Task: estimate the r2SCAN meta-GGA result for an O atom (bonded to 2 In and 2 Ga; 3.09 Å from the defect) at interstitial H (charge -1; as H on metal; nearest metals Ga at 1.7 Å, Ga at 1.9 Å, In at 3.3 Å, Ga at 3.4 Å and Ga at 3.4 Å) in In-Ga-O in the amorphous phase (In:Ga at. ratio 1:2) (remark: such values missed their lab check; a learned potential made the glass; usually not the lowest form at this charge).
Answer: ¹⁷O NMR quadrupolar coupling parameter C_Q -3.56 MHz and η$_{Q}$ 0.78

Q: What does HSE06 on r²SCAN geometries give for an O atom (bonded to 2 In and 2 Ga; 3.62 Å from the defect) at interstitial H (charge -1; as a hydroxyl; nearest metals Ga at 2.5 Å, In at 2.7 Å, In at 2.9 Å, In at 2.9 Å and In at 3.0 Å) in a-In–Ga–Zn–O with cation ratio In:Ga:Zn = 3:2:1 (remark: such values missed their lab check; a learned potential made the glass; it may ionize in a larger cell; metals trap two of the electrons, and in HSE06 such forms are almost never as stable as charge +1; includes a lasting rearrangement of the glass)?
A: The ¹⁷O NMR quadrupolar coupling parameter C_Q is 2.43 MHz.